formula  symmetry  system  method  remark  energy relative to the Pmma structure [meV/atom]
Bi  Pmma  relaxed from P2/m  PET-MAD-S 1.6 (machine-learned potential)  -  0.000
ordered Si0.5Sn0.5  Pm-3m  -  GGA-PBE  doubtful: it includes the strain energy of another functional's geometry  317.9
zinc-blende Si0.5Ge0.5  -  -  r²SCAN  -  7.01
wurtzite SiC  -  initially wurtzite  GGA-PBE  -  -771.8
LaHfNO2  I2_12_12_1  -  SevenNet-l3i5 (machine-learned potential)  -  -122.8
RhCu  R-3m  -  PET-OMat-S (machine-learned potential)  -  -47.91